DFT results

Compound; Symmetry; Functional; Remark; Result; observed
NaMnPdO4; Imma; r2SCAN; -; "magnetic transition temperature (MFA) 169 K; Weiss temperature -166 K; spin-wave bandwidth 22 meV; maximum magnon velocity 9.8 km/s; smallest spin wave velocity 1.2 km/s"; -
LaPt2; #191; r2SCAN; -; magnetic transition temperature (MFA) 98 K; -
Sr3Mn2N4; Pnna; r2SCAN; -; "magnetic transition temperature (MFA) 756 K; Weiss temperature -783 K; spin-wave bandwidth 154 meV"; -
Sr2CuRuO6; #87; r2SCAN; -; "magnetic transition temperature (MFA) 110 K; Weiss temperature 43 K; spin-wave bandwidth 79 meV"; -
BaMnO2Br; #63; r2SCAN; -; "magnetic transition temperature (MFA) 213 K; Weiss temperature -227 K"; -
AgNiSe2; #166; r2SCAN; -; "magnetic transition temperature (MFA) 243 K; Weiss temperature 243 K; spin-wave bandwidth 244 meV"; -
V3CrMn4; #123; r2SCAN; may be wrong, to judge by measurements; "magnetic transition temperature (MFA) 3780 K; Weiss temperature -6210 K; spin-wave bandwidth 890 meV; stiffness constant D in the magnon dispersion E = Dq² 15800 meV Å²; exchange stiffness coefficient 69 pJ/m"; -
Ba3CuRu2O9; #12; r2SCAN; -; magnetic transition temperature (MFA) 391 K; -
Mg14NiCoO16; #123; r2SCAN; -; "magnetic transition temperature (MFA) 232 K; spin-wave bandwidth 66 meV; smallest spin wave velocity 5.2 km/s"; -
Ba2BiFeSe5; #62; r2SCAN; -; "magnetic transition temperature (MFA) 54 K; spin-wave bandwidth 6.5 meV; maximum magnon velocity 2.9 km/s"; -
Sr2La2MgMnO8; #12; r2SCAN; -; "magnetic transition temperature (MFA) 155 K; Weiss temperature -173 K; spin-wave bandwidth 26 meV; maximum magnon velocity 11 km/s"; -
CaFe2O4; #63; r2SCAN; -; "magnetic transition temperature (MFA) 539 K; Weiss temperature -506 K; spin-wave bandwidth 62 meV; maximum magnon velocity 21 km/s; smallest spin wave velocity 5.4 km/s"; CaFe2O4 (Pnma): Curie-Weiss temperature = -580 K